monolayer H-terminated Ge(111) (one H per top Ge atom) after adsorbing 0.8 HF molecules per nm², 1.25 nm² surface cell | r2SCAN+rVV10 (remark: a rebuilt layer, which a real surface needn't reach; from a provisional projection) | mean F-Ge ICOHP (added F bonded to 1 Ge) -6.48 eV | mean F-Ge bond order ICOBI (added F bonded to 1 Ge) 0.63